First-principles data

Si2N2O (space group Cmc21), N on O's site next to a vacancy of O, in its lowest form at each charge by HSE06 (remark: the supercell may bias an open shell's anisotropy; not checked against measurements) → rate of change of formation energy with (001) in-plane biaxial tensile strain at charge 0 154 meV/%, slope of defect formation energy vs. axial tensile strain, uniaxial stress in the [100] direction, q = 0 130 meV/%
non-crystalline Ga-Zn oxide of metal composition Ga:Zn = 1:2, O atom (bonded to 1 Ga and 3 Zn; 2.88 Å from the defect) at an O vacancy holding one H (charge -1; as H on metal; the missing O was bonded to 1 Ga and 3 Zn; nearest metals Ga at 1.8 Å, Zn at 2.1 Å, Zn at 2.2 Å, Zn at 2.8 Å and Zn at 3.2 Å) by HSE06 on r²SCAN geometries (remark: such values missed their lab check; a learned potential made the glass; metals trap two of the electrons, and in HSE06 such forms are almost never as stable as charge +1) → ¹⁷O NMR quadrupolar coupling parameter C_Q -2.55 MHz
FePd(001) surface (space group P4/mmm), CuAu-type (L1₀) slab, thickness 18.6 Å, relaxed (1×1) cell, fracture between layers 1.86 Å apart, Fe termination on one side, Pd on the other by PBEsol → electron work function (on the side cut with Fe outermost) 4.53 eV, electron work function (on the side cut with Pd outermost) 4.84 eV
a free-standing (100) film of 6 cation layers cut from antipolar orthorhombic (Pbca) Hf0.5Zr0.5O2, indexed on a 10.0 × 5.2 × 5.1 Å cell, Hf and Zr in alternate planes, with 1 × (3 O replaced by 2 N) on each face per 27 Å² cell by r²SCAN+rVV10 (remark: not checked against measurements) → average nearest-neighbour bond length in cation plane 1 starting from the higher-vacuum-level face 2.076 Å, average nearest-neighbour bond length in cation plane 2 starting from the higher-vacuum-level face 2.122 Å, average nearest-neighbour bond length in cation plane 3 starting from the higher-vacuum-level face 2.140 Å, average nearest-neighbour bond length in cation plane 4 starting from the higher-vacuum-level face 2.140 Å, average nearest-neighbour bond length in cation plane 5 starting from the higher-vacuum-level face 2.156 Å, average nearest-neighbour bond length in cation plane 6 starting from the higher-vacuum-level face 2.042 Å
In-Ga-Zn oxide (amorphous, 1:3:6 metal atomic ratio), O atom (bonded to 1 Ga and 3 Zn at 1.97 to 2.05 Å), quenched structure 7, no defects by HSE06 on r²SCAN geometries (remark: such values missed their lab check; a learned potential made the glass) → ¹⁷O NMR quadrupolar coupling parameter C_Q -2.28 MHz
4H-SiC (space group P63mc), Ge on Si's site next to vanadium (V, which isn't a vacancy) on Si's site, 4H polytype, charge 0, spin 1/2, on the hexagonal site of Si and the quasi-cubic site of Si, about Cs symmetry, nucleus: Si with 4 C at 1.86 to 1.89 Å, 3.09 Å from the atom with the most spin, mean of 2 alike by PBEsol on HSE06 geometries → ∫(ρ↑ − ρ↓) dV over the atom's Voronoi cell 0.010 electrons
hexagonal GaN, F dopant on a N site adjacent to a F dopant on a N site, charge +1, spin 1/2, about C1 symmetry, nucleus: F with 2 Ga at 1.88 to 2.11 Å, part of the defect, 2.91 Å from the atom with the most spin by r²SCAN on HSE06 geometries (remark: this charge is never the stable one; in a test radical the isotropic part was over 25% off the all-electron value) → a_iso(¹⁹F) 81.1 MHz, anisotropic ¹⁹F hyperfine constant b (A∥ = a + 2b) 30.6 MHz
Si-rich hydrogenated amorphous silicon nitride (a-SiN:H, 13 at.% H, Si52N56H16 supercell), reaction Si-Si + NH3 → Si-NH2 + H-Si of one molecule with one Si-Si bond, at one 2.37 Å bond picked for a low product, with the attacked Si bonded to 3 N and 1 Si, and the leaving Si to 3 N and 1 Si at angles of 98°, 98° and 117° to the bond, with the molecule beside it, before it reacts by r²SCAN+rVV10 (remark: the glass is a bond-switching model; other bonds change too) → partial charge of the attacked silicon from Bader analysis 2.33 e, partial charge (Bader) on the leaving Si 2.21 e, net Bader charge on the reacting molecule's N -1.41 e, net Bader charge on the transferring H 0.48 e